compound  space group  functional  polarization extinction ratio (PER) of the wire grid at 193 nm [dB]  transmission of the wire grid at 193 nm [%]
ferberite (WFeO₄)  No. 13  Meep, on r²SCAN with the gap of HSE06  35.8  23